First-principles data

Crystal  Space group  Functional  Remark  Energy relative to the composition-weighted average of PdPt6 and PdFe6 in their C2/m forms [meV atom⁻¹]
PdFe4Pt2  Cm, #8  PBEsol  doubtful: the cell and its end members may not have kept one structure  -111.3